Computed values

| compound | space group | case | theory | remark | result |
|---|---|---|---|---|---|
| monoclinic HfO2 | P21/c | Sn on Hf's site next to interstitial H, net spin 0 μB at charge -1 and 1 μB at charge -2, in a metastable form at charge -2 | DD-r2SCAN | one charge is never the lowest (negative U); the pair isn't bound at some charges; from an extrapolated curve; such values missed their lab check | structural relaxation energy of the q = -2 state from the atomic positions of the q = -1 state 1.13 eV; SHR in charge state -2, from the geometry of charge state -1 25 |
| 4H-SiC | - | Ru-for-Si substitution (Ru(Si)), at a hexagonal (h) Si lattice site, total spin moment 1 μB in the +1 charge state and 0 μB in the 0 charge state | HISS | such values missed their lab check | structural relaxation energy of the q = +1 state from the atomic positions of the q = 0 state 0.26 eV; SHR in charge state +1, from the geometry of charge state 0 3.1; effective phonon energy at charge +1, +1/0 configuration coordinate 73 meV; structural relaxation energy of the q = 0 state from the atomic positions of the q = +1 state 0.26 eV; SHR in charge state 0, from the geometry of charge state +1 3.1; effective phonon energy at charge 0, +1/0 configuration coordinate 74 meV |